Calculations on detachment of the CCHCHCHCH ring from Ru(cyclo[CCHCHCHCH])* on Ru(10-15), with both the ring and Ru remaining adsorbed with harmonic transition-state theory on optB88-vdW//rev-vdW-DF2 (remark: the same calculation in rev-vdW-DF2 missed its lab check on barriers; an adsorbate's ring lies on the surface, and has nearly left its metal) yield a log10 of the forward rate constant in s⁻¹ (200 °C) of 3.5, a log10 of the forward rate constant in s⁻¹ (300 °C) of 5.1 and a log10 of the forward rate constant in s⁻¹ (400 °C) of 6.3.
With harmonic transition-state theory on optB88-vdW//rev-vdW-DF2, we obtain for the reaction Al(iPr-amd)(C2H5)2* → Al(C2H5)2* + iPr-amd* on Al-terminated NiAl(100) (iPr-amd: N,N'-diisopropylacetamidinate) (remark: the same calculation in rev-vdW-DF2 missed its lab check on barriers; a bond is so stretched that an adsorbate may be little more than its pieces) a log10 of the forward rate constant in s⁻¹ (200 °C) of 8.6, a log10 of the forward rate constant in s⁻¹ (300 °C) of 9.4 and a log10 of the forward rate constant in s⁻¹ (400 °C) of 10.0.
Calculations on the reaction cyclo[CCCH2CH2CCCHCH]* → cyclo[CCCH2CHCCCHCH]* + H* on Ir(100) with harmonic transition-state theory on optB88-vdW//rev-vdW-DF2 (remark: the same calculation in rev-vdW-DF2 missed its lab check on barriers) yield a log10 of the forward rate constant in s⁻¹ (200 °C) of 3.7, a log10 of the forward rate constant in s⁻¹ (300 °C) of 5.3, a log10 of the forward rate constant in s⁻¹ (400 °C) of 6.4 and a log10 of the backward rate constant in s⁻¹ (300 °C, per site at unit coverages) of 4.3.
Calculations on the reaction Zn(Me-amd)* → Zn* + Me-amd* on Co(0001) (Me-amd: N,N'-dimethylacetamidinate) with harmonic transition-state theory on RPBE//rev-vdW-DF2 (remark: the saddle has no imaginary mode on a rigid slab) yield a log10 of the forward rate constant in s⁻¹ (200 °C) of 4.2, a log10 of the forward rate constant in s⁻¹ (300 °C) of 5.5, a log10 of the forward rate constant in s⁻¹ (400 °C) of 6.3 and a log10 of the backward rate constant in s⁻¹ (300 °C, per site at unit coverages) of 4.5.